First-principles data

CrTi₃S₈ (space group R3̄m) was studied in r2SCAN+rVV10, where its exfoliation energy equals 18.6 meV/Å², its exfoliation energy equals 61 meV/atom, its exfoliation energy from a better stacking equals 21.5 meV/Å², its layer states at Fermi level equals 0.21 per eV per atom and its layer work function equals 6.50 eV.

Ba₄PdN (space group C2/m) was studied in r2SCAN+rVV10, where its exfoliation energy equals 40.0 meV/Å², its exfoliation energy equals 214 meV/atom, its layer states at Fermi level equals 0.80 per eV per atom, its layer work function equals 2.74 eV and its layer thickness between outermost nuclei equals 3.20 Å.

MgSb₂F₁₂ (space group C2) was studied in r2SCAN+rVV10, where its exfoliation energy equals 14.9 meV/Å², its exfoliation energy equals 20 meV/atom and its exfoliation energy from a better stacking equals 15.1 meV/Å².

DyErGeCl₂ (space group P3m1) was studied in r2SCAN+rVV10 (remark: 4f levels left out), where its exfoliation energy equals 13.8 meV/Å², its exfoliation energy equals 39 meV/atom, its layer step in vacuum level equals 0.06 eV and its layer thickness between outermost nuclei equals 6.30 Å.

Within r2SCAN+rVV10, CuSeO3 (space group C2/m) is found to have an exfoliation energy of 22.8 meV/Å², an exfoliation energy of 52 meV/atom, a layer ionisation energy of 5.76 eV and a layer electron affinity of 4.31 eV.

LiCSO₃F₃ (space group P2₁/c) was studied in r2SCAN+rVV10, where its exfoliation energy equals 10.1 meV/Å², its exfoliation energy equals 13 meV/atom, its layer ionisation energy equals 8.21 eV and its layer electron affinity equals 0.81 eV.

Within r2SCAN+rVV10, AcH2Br (space group P-3m1) is found to have an exfoliation energy of 12.1 meV/Å², an exfoliation energy of 23 meV/atom and a layer ionisation energy of 6.74 eV.

CrSnSe₃ (space group R3̄) was studied in r2SCAN+rVV10, where its exfoliation energy equals 22.2 meV/Å², its exfoliation energy equals 82 meV/atom and its layer ionisation energy equals 5.58 eV.

Within r2SCAN+rVV10, AlS (space group P6₃/mmc) is found to have an exfoliation energy of 14.6 meV/Å², an exfoliation energy of 40 meV/atom, a layer ionisation energy of 6.40 eV and a layer electron affinity of 4.02 eV.

Within r2SCAN+U+rVV10, Mg3FeCl8 (space group C2/m) is found to have an exfoliation energy of 11.7 meV/Å², an exfoliation energy of 44 meV/atom, a layer ionisation energy of 7.25 eV, a layer electron affinity of 3.98 eV and a layer thickness between outermost nuclei of 2.76 Å.

VTeSe (space group C2/m) was studied in r2SCAN+rVV10, where its exfoliation energy equals 20.4 meV/Å², its exfoliation energy equals 74 meV/atom, its exfoliation energy from a better stacking equals 23.1 meV/Å², its layer states at Fermi level equals 0.31 per eV per atom and its layer work function equals 5.25 eV.

Within r2SCAN+rVV10, Ca₂CuSi (space group R3m) is found to have an exfoliation energy of 56.7 meV/Å², an exfoliation energy of 204 meV/atom, a layer states at Fermi level of 0.65 per eV per atom, a layer step in vacuum level of 0.08 eV and a layer net moment of 0.43 μB per formula unit.

ZrTeS (space group P3m1) was studied in r2SCAN+rVV10, where its exfoliation energy equals 18.4 meV/Å², its exfoliation energy equals 78 meV/atom and its layer step in vacuum level equals 0.04 eV.

Within r2SCAN+rVV10, TiS₂ (space group P3̄m1) is found to have an exfoliation energy of 21.3 meV/Å², an exfoliation energy of 72 meV/atom, a layer ionisation energy of 6.08 eV and a layer electron affinity of 5.79 eV.

Within r2SCAN+rVV10, Mn₂PdTe₆ (space group P3̄1m) is found to have an exfoliation energy of 26.4 meV/Å², an exfoliation energy of 120 meV/atom, a layer states at Fermi level of 0.45 per eV per atom, a layer work function of 4.81 eV and a layer net moment of 6.26 μB per formula unit.

NbSeS (space group R3m) was studied in r2SCAN+rVV10, where its exfoliation energy equals 23.2 meV/Å², its exfoliation energy equals 77 meV/atom, its layer step in vacuum level equals 0.25 eV and its layer thickness between outermost nuclei equals 3.24 Å.